Computed values

Si–Si bond cleavage in the silicon cluster model SiH(SiH3)(OH)-SiH3 by HF2⁻ in the presence of NH4⁺ in aqueous solution (associative mechanism, 3 additional explicit waters, preformed etchant complex at 1 mol/L) was studied in LC-ωPBE-D3(BJ)/SMD//B3LYP-D4 (remark: this method missed its lab check), where its G_rel of the reactant complex (RC) at 25 °C, with the infinitely separated reactants set to zero equals 21.1 kJ mol⁻¹, its Gibbs free energy of the first transition state (Si-F bond formation and 2 H transfers) relative to the separated reactants at 25 °C equals 61.1 kJ mol⁻¹, its Gibbs energy of the addition intermediate at 25 °C measured from the isolated reactants equals 37.2 kJ mol⁻¹, its Gibbs free energy of TS2 (Si–Si cleavage with 3 H transfers) relative to the separated reactants at 25 °C equals 97.2 kJ mol⁻¹ and its ΔG of the product complex vs. separated reactants (25 °C) equals -84.5 kJ mol⁻¹.

the H2C2O4-mediated scission of the Ga–O bond of the Ga2O3 cluster model Ga(OH)2(H2O)-OGa(OH)2(H2O) in water (3 additional explicit water molecules, 1 M etchant, pathway in which the metal first binds the incoming group) was studied in ωB97M-V/SMD//B3LYP-D4 (remark: this method missed its lab check; includes the metal's uptake of water; the metal may hold too few waters; forms with a further bridge, which can be much lower, were left out), where its G_rel of the reactant complex (RC) at 25 °C, with the infinitely separated reactants set to zero equals -26.3 kJ mol⁻¹, its G_rel of the 1st TS (forming Ga–O bond, 25 °C, zero at separated reactants) equals -19.4 kJ mol⁻¹, its ΔG for forming the first intermediate, with the bond unbroken and a new non-water ligand on the metal, from the separate reactants at 25 °C equals -45.5 kJ mol⁻¹ and its ΔG of the product complex vs. separated reactants (25 °C) equals -69.9 kJ mol⁻¹.

Within r2SCAN-D4/SMD//B3LYP-D4, the aqueous cleavage of the Si-H bond of Si(OSiH3)(SiH3)2-H (a cluster model of silicon's native oxide) by F⁻ with NH4⁺ (3 further explicit waters, etchant at 1 mol/L, its parts already together, associative path) (remark: this method missed its lab check) is found to have a G_rel of the reactant complex (RC) at 25 °C, with the infinitely separated reactants set to zero of 17.7 kJ mol⁻¹, a Gibbs energy of the addition intermediate at 25 °C measured from the isolated reactants of 31.7 kJ mol⁻¹, a ΔG_TS2 (Si-H breaking + H transfer, T = 25 °C, relative to the free reactants) of 59.8 kJ mol⁻¹ and a ΔG of the product complex vs. separated reactants (25 °C) of -46.1 kJ mol⁻¹.

Within r2SCAN-D4/SMD//B3LYP-D4, Si-O bond rupture in Si(OH)2F-OH by HF accompanied by HCl in aqueous solution (associative mechanism, 3 additional explicit waters, preformed etchant complex at 1 mol/L) (remark: this method missed its lab check) is found to have a G_rel of the reactant complex (RC) at 25 °C, with the infinitely separated reactants set to zero of 11.1 kJ mol⁻¹, a G_rel of the Si–F bond-forming, H-transfer transition state TS1 (25 °C, zero at separated reactants) of 40.6 kJ mol⁻¹, a relative free energy ΔG of the adduct IM1 at 25 °C (separated reactants taken as zero) of 19.6 kJ mol⁻¹, a free energy of intermediate 2 (an adduct) with respect to the isolated reactants at 25 °C of 10.8 kJ mol⁻¹, a relative Gibbs energy of TS3 (Si-O scission, 25 °C, separated reactants = 0) of 15.8 kJ mol⁻¹ and a ΔG of the product complex vs. separated reactants (25 °C) of -10.4 kJ mol⁻¹.

Within PBE0-D3(BJ)/SMD//B3LYP-D4, the aqueous cleavage of the Si-O bond of Si(OH)3-OH by water (no further explicit waters, etchant at 1 mol/L, associative path) (remark: this method missed its lab check) is found to have a G_rel of the reactant complex (RC) at 25 °C, with the infinitely separated reactants set to zero of 3.7 kJ mol⁻¹, a G_rel of the 1st TS (forming Si–O bond, 25 °C, zero at separated reactants) of 108.5 kJ mol⁻¹, a Gibbs energy of the addition intermediate at 25 °C measured from the isolated reactants of 103.9 kJ mol⁻¹, a free energy of the second transition state (Si–O bond breaking and hydrogen transfer) with respect to the isolated reactants at 25 °C of 135.9 kJ mol⁻¹ and a ΔG of the product complex vs. separated reactants (25 °C) of 5.0 kJ mol⁻¹.